Calculated properties

crystal	symmetry	case	method	remark	workfunction [eV]
CoAuIn$_{3}$	P3m1	(11$\bar{2}$0) surface plane, 9.0 Å thin film	DFT (r2SCAN)	-	4.4
Ba$_{2}$TaO$_{4}$	I4/mmm	(001) surface plane, 19.9 Å thin film	HISS	doubtful	2.6